Computed values

Formula; Space group; Method; Formation energy [eV per atom]; observed
TaSiI3Cl5; Pm; r2SCAN+rVV10; -1.1; -
Nd-Cu-Ga compound NdCu2Ga6; P4/mmm; r2SCAN meta-GGA; -0.2; -
vanadium technetium fluoride VTcF6; R-3; r2SCAN+U+rVV10; -2.7; -
lanthanum aluminum chromium sulfide LaAlCrS4; I4/mcm; r2SCAN+rVV10; -1.6; -
Sr2MnCuP2F; Pmmn; r2SCAN meta-GGA; -1.6; -
Li-Mn-Co-Ni compound LiMnCoNi; F-43m; DFT (PBE); 0.1; -
C3H4SeS; P-1; PBE+D3; 0.2; -
Ru3O5F; Cmmm; DFT (PBE); -1.1; -
AuS2Br; C2/m; r2SCAN+rVV10; 0.0; -
LiNbO3-type ReLiO3; -; r2SCAN+rVV10; -1.9; -
MnPd5P; P4/mmm; r2SCAN meta-GGA; -0.5; -
manganese vanadium oxide MnV2O5; C2/c; PBE+U; -2.4; -
La-Fe-Co-Cu compound La2Fe2Co12Cu3; R3m; r2SCAN meta-GGA; 0.0; -
YbOCl; R-3m; r2SCAN+rVV10; -3.1; formation enthalpy = -229.9 kcal/mol (298.15 K)
RbSr2Nb3O10; P4/mmm; HSE06 hybrid DFT; -2.9; -
scandium nickel telluride Sc5Ni2Te2; Cmcm; DFT (PBE); -0.8; -
cubic Sc2O3; -; r2SCAN meta-GGA; -3.9; formation enthalpy = -1906 kJ/mol, or -3.951 eV/atom (C-type)
La-Ni-Al compound LaNi2Al5; Immm; DFT (PBE); -0.6; -
Ta2Ni3; P4/mmm; r2SCAN meta-GGA; -0.3; -
strontium nickel oxide Sr5Ni3O12; P-1; r2SCAN+U; -1.9; -
Ba2CoTaSe6; Pnnm; r2SCAN+rVV10; -1.4; -
lithium calcium antimonide LiCaSb; P-62m; r2SCAN meta-GGA; -1.1; -
BaHgTe2; Pmc21; r2SCAN+rVV10; -1.1; -
Mn-Ni-Be compound Mn2NiBe3; P6_3/mmc; r2SCAN meta-GGA; -0.3; -